First-principles data

With r²SCAN, we obtain for the (1 0 1) facet of Nb5Te4 (space group I4/m, tetragonal) (slab thickness = 3.4 Å) a calculated Eg of 0.00 eV.